First-principles data

Compound, Space group, System, Functional, Energy of formation of a 5 nm nanocrystal based on surface slabs optimised with an ML potential instead of DFT [eV per atom]
trigonal LiSr₂(SO₄)₂(OH), P3₁, -, "PBEsol, with faces that a learned potential relaxed and DFT didn't", -2.083
schafarzikite-type zinc antimonite, -, -, "r²SCAN+rVV10, with faces that a learned potential relaxed and DFT didn't", -1.451
tetragonal zinc metasilicate, P4/mbm, -, "r²SCAN+rVV10, with faces that a learned potential relaxed and DFT didn't", -2.283
hexagonal W₅CuC₄, P6̄m2, -, "r²SCAN, with faces that a learned potential relaxed and DFT didn't", 0.323
monoclinic NaNi₃O₆, C2/m, -, "r²SCAN+U, with faces that a learned potential relaxed and DFT didn't", -0.950
Ti5Si3C, P63/mcm, face: (0 0 1), "r²SCAN, with faces that a learned potential relaxed and DFT didn't", -0.606
Ba3BeO3(O2), P21, -, "PBEsol, with faces that a learned potential relaxed and DFT didn't", -2.319
tetragonal YZrBi, I4/mmm, -, "r²SCAN+rVV10, with faces that a learned potential relaxed and DFT didn't", -0.449